Crystal	Symmetry	System	observed	Method	Remark	Result
B1 aluminium nitride	-	ε_[110] = -2%, uniaxial	-	WC	doubtful	CBM effective mass 0.40 m_e
germanium(IV) oxide (GeO2)	Ama2, no. 40	-	GeO2 (rutile, P42/mnm): band gap = 4.68 eV	DFT-PBEsol	-	calculated lowest direct bandgap 3.798 eV
hafnium trisulphide (HfS3)	P21/m, no. 11	ε_[100] = -1.5%, uniaxial	-	DFT (LDA)	-	hole eff. mass (directional harmonic avg.) 0.675 m_e; E_strained − E_unstrained 1.824 meV/atom; σ_uniaxial (tensile > 0) -2.112 GPa
mercury gallium fluoride (HgGaF5)	Immm, no. 71	-	-	DFT (LDA)	-	calculated bandgap energy 1.7 eV
stannous sulfide (SnS)	P21/m, no. 11	(010) plane strained biaxially by -1.5%	unstrained SnS (α, herzenbergite): band gap = 1.1 eV (bulk)	DFT-HSE06	-	calculated bandgap energy 0.8 eV
Ge6Si5Sn	C222, no. 21	-	-	PET-OMat-S (machine-learned potential)	-	enthalpy of formation 0.0 eV per atom
BeGeI6KNa	R3, no. 146	-	-	PET-MAD-S 1.6+D3(BJ) (machine-learned potential)	-	enthalpy of formation -1.1 eV per atom
iron indium gallium boride (Fe6InGaB)	P-6, no. 174	spin polarisation off	-	HISS	-	density of states within about 0.2 eV of the Fermi energy 0.209 states/eV per atom
Ag2SSe3SiZn	Cm, no. 8	(001) plane strained biaxially by +2.4%	-	evGW0@r²SCAN	-	calculated bandgap energy 1.8 eV
Ru-Al compound Ru9Al	P-6m2, no. 187	(11-20) plane strained biaxially by -1%	-	DFT-r2SCAN	-	calculated bandgap energy 0.0 eV
cesium strontium bismuth bromide (CsSrBiBr6)	P-31c, no. 163	-	-	DFT-HSE06	-	calculated bandgap energy 4.7 eV
MgCdZn2Te4	Amm2	-	-	PET-MAD-S 1.6 (machine-learned potential)	-	enthalpy of formation -0.7 eV per atom
Ba2H2Se	I4/mmm, no. 139	-	-	PET-MAD-S 1.6 (machine-learned potential)	-	lowest ω_opt(Γ) (< 0 if imaginary) 76.99 cm⁻¹
La4SbScSe2	P2/m, no. 10	-	-	DFT-r2SCAN	-	mean atomic volume 31 Å³/atom
disodium hexafluoroiridate (Na2IrF6)	P-31m, no. 162	-	-	DFT-HSE06	-	mean atomic volume 14 Å³/atom
iron tantalum telluride (FeTaTe3)	P21/m, no. 11	spin-polarized, FM	-	r²SCAN+D3(BJ)	-	density of states within about 0.2 eV of the Fermi energy 0.510 states/eV per atom; DOS spin polarization near E_F -23.54 %; maximum site-projected spin moment 2.573 Bohr magnetons
indium antimonate (InSbO4)	Cmmm, no. 65	with the lattice vectors of BiSbO4	-	DFT-PBEsol	-	bulk elastic modulus 68 GPa
ScSiSe3	R-3	-	-	CAM-B3LYP	-	calculated bandgap energy 4.9 eV
S6SeTeZn8	Pm, no. 6	-	-	PET-OMAD-S (machine-learned potential)	-	shear modulus (VRH average) 30.97 GPa; VRH-averaged elastic modulus E 80.80 GPa; ν (Hill average) 0.305; aggregate compressional wave velocity V_P 4.873 km s⁻¹; polycrystalline transverse sound velocity 2.583 km s⁻¹; Debye temperature derived from elastic moduli 313.4 K
Fe3Cu5	P2/m	-	-	MACE-MPA-0 (machine-learned potential)	-	shear modulus (VRH average) 50.36 GPa; VRH-averaged elastic modulus E 134.9 GPa; maximum zone-centre phonon frequency ω_max of the modelled cell 240.5 cm⁻¹; ν (Hill average) 0.340; aggregate compressional wave velocity V_P 4.983 km s⁻¹; polycrystalline transverse sound velocity 2.456 km s⁻¹
calcium rhodium cobalt phosphide (CaRhCoP2)	I-4m2, no. 119	-	-	DFT-PBEsol	-	density of states within about 0.2 eV of the Fermi energy 0.630 states/eV per atom; DOS spin polarization near E_F 12.15 %; maximum site-projected spin moment 0.441 Bohr magnetons
IrNi3Ge2Si2	Pm	+2.4% uniaxial strain along [001]	-	DFT-r2SCAN	-	mean atomic volume 13 Å³/atom
As2Ga3In2Sb3	Imm2, no. 44	-	-	SevenNet-0 (machine-learned potential)	-	shear modulus (VRH average) 16.65 GPa; VRH-averaged elastic modulus E 44.04 GPa; ν (Hill average) 0.323; estimated Vickers hardness (empirical correlation) 2.514 GPa; aggregate compressional wave velocity V_P 3.460 km s⁻¹; polycrystalline transverse sound velocity 1.770 km s⁻¹
barium bismuth scandium oxide (BaBi2Sc2O7)	R32, no. 155	-	-	DFT-r2SCAN	-	calculated bandgap energy 4.0 eV
rhenium cobalt silicide (ReCoSi)	P-62m, no. 189	-	-	OFR2	-	density of states within about 0.2 eV of the Fermi energy 0.784 states/eV per atom
Sc-Zr-Zn compound Sc4ZrZn5	P4/mmm, no. 123	-	-	DFT-r2SCAN	-	mean atomic volume 18 Å³/atom
lead cadmium tin sulfide (PbCdSn2S4)	Imma, no. 74	-	-	DFT-r2SCAN	-	ρ 5.913 g/cm^3; average distance from each atom to its closest neighbor 2.854 Å; length of lattice vector a 8.155 Å; b 8.177 Å; c 11.54 Å; average of the 6 shortest interatomic distances from the S site 2.888 Å
W	Im-3m	-	-	DFT-HSE06	-	density of states within about 0.2 eV of the Fermi energy 0.303 states/eV per atom; ⟨v_F⟩ 9.783 10⁵ m/s
iron lead germanide (FePbGe)	P42/mcm, no. 132	-	-	MS-PBEl	doubtful: it includes the strain energy of another functional's geometry	energy relative to the ordered Ima2 structure -5.620 meV/atom
HfS2SnTe2	P-3m1, no. 164	(0001) plane strained biaxially by +2%	-	r²SCAN+D3(BJ)	-	density of states within about 0.2 eV of the Fermi energy 0.153 states/eV per atom; direction-averaged in-plane stress σ_ip (positive for tension) 2.144 GPa
Al2As3In3Sb2	Imm2, no. 44	+3% biaxial strain in (010), no Poisson relaxation	-	DFT-HSE06	-	calculated lowest direct bandgap 0.372 eV
molybdenum tungsten silicide (MoWSi4)	P4/nmm, no. 129	-	-	TM	-	density of states within about 0.4 eV of the Fermi energy 0.107 states/eV per atom